| Compound | Symmetry | Case | Method | Remark | Substitution energy E_sub [eV] |
|---|---|---|---|---|---|
| GeSi5N8 | No. 82 | substitutional Ce on the Si site (CeSi) (site 1 of 2), 1 of 10 replaced | MACE-MPA-0 (machine-learned potential) | - | 0.14 |
| In3NPAs | No. 156 | substitutional C on the P site (CP), 1 of 4 replaced | DFT-PBEsol | - | 2.43 |
| TiHfS4 | No. 164 | substitutional Sc on the Ti site (ScTi), 1 of 4 replaced | r²SCAN+D3(BJ) | - | -0.34 |
| rutile-type ZrO2 | P42/mnm | La substituting for Zr, 1 in 8 | DFT-PBEsol | - | 3.27 |
| palladium ditelluride (PdTe2) | No. 205 | substitutional Cl on the Te site (ClTe), 1 of 16 replaced | rev-vdW-DF2 | doubtful | -0.01 |
| GeSi4 | No. 8 | substitutional As on the Ge site (AsGe) (site 2 of 2), 1 of 6 replaced | DFT (r2SCAN) | - | 0.57 |
| Al6NbTa | No. 12 | substitutional Ga on the Al site (GaAl) (next to 8 Al, 2 Nb and 2 Ta), 1 of 18 replaced | DFT (LDA) | doubtful: it includes the strain energy of another functional's geometry | 0.01 |
| ThBaTe4 | No. 12 | substitutional I on the Te site (ITe) (next to 1 Te), 1 of 24 replaced | DFT (r2SCAN) | doubtful | -0.20 |
| Ga4Te3Se | No. 164 | substitutional Sb on the Te site (SbTe) (site 3 of 3), 1 of 18 replaced | r²SCAN+rVV10 | doubtful: it includes the strain energy of another functional's geometry | 1.23 |
| TaMoS4 | P-6m2 | Te substituting for S (next to 3 Ta), 1 in 16 | optB86b-vdW | doubtful: it includes the strain energy of another functional's geometry | 1.62 |
| InBP2 | No. 115 | substitutional Zn on the In site (ZnIn), 1 of 8 replaced | PBE+D3 | - | -0.76 |
| WMo3S4Se4 | No. 160 | substitutional P on the Se site (PSe) (next to 3 Mo), 1 of 8 replaced | PBE+D3(BJ) | - | 1.11 |
| Re3N | No. 38 | substitutional W on the Re site (WRe) (12-fold site), +3% biaxial strain in the (11-20) plane, 1/24 doping | DFT (LDA) | doubtful: it includes the strain energy of another functional's geometry | 0.13 |
| SiGe | No. 51 | substitutional Ga on the Ge site (GaGe) (next to 2 Ge and 2 Si), 1 of 16 replaced | DFT-PBEsol | doubtful: it includes the strain energy of another functional's geometry | 0.42 |
| rhombohedral potassium niobium oxide | No. 160 | substitutional Ru on the Nb site (RuNb), 1 of 7 replaced | DFT-PBE | - | 7.00 |
| SnSi2Ge3 | P3m1 | As substituting for Ge (next to 4 Si), 1 in 12 | r²SCAN+rVV10 | doubtful: it includes the strain energy of another functional's geometry | 0.52 |
| cadmium tin arsenide (CdSnAs2) | No. 166 | substitutional Al on the Cd site (AlCd), 1 of 7 replaced | DFT (r2SCAN) | doubtful: it includes the strain energy of another functional's geometry | -0.43 |
| Ta6ZrC7 | No. 12 | substitutional P on the C site (PC) (site 4 of 4), 1 of 21 replaced | DFT (r2SCAN) | doubtful: it includes the strain energy of another functional's geometry | 1.58 |
| AlGa2N3 | No. 119 | substitutional Si on the Al site (SiAl), 1 of 5 replaced | SevenNet-0 (machine-learned potential) | - | 0.81 |
| Si2GeN4 | No. 11 | substitutional S on the N site (SN) (site 2 of 4), 1 of 16 replaced | PBE+D3 | doubtful: it includes the strain energy of another functional's geometry | 4.21 |
| InTlLi5 | No. 160 | substitutional Sn on the Tl site (SnTl), 1 of 4 replaced | DFT (LDA) | - | -0.57 |
| lithium hexafluoroarsenate (LiAsF6) | No. 148 | substitutional Si on the As site (SiAs), 1 of 4 replaced | PET-OMat-S (machine-learned potential) | - | -2.58 |
| AlGaP2 | No. 156 | substitutional Se on the P site (SeP) (next to 3 Al and 1 Ga), 1 of 18 replaced | SevenNet-l3i5 (machine-learned potential) | - | -0.58 |
| nickel monoxide (NiO) | No. 166 | substitutional Cu on the Ni site (CuNi), 1 of 14 replaced | DFT-PBE | - | 0.53 |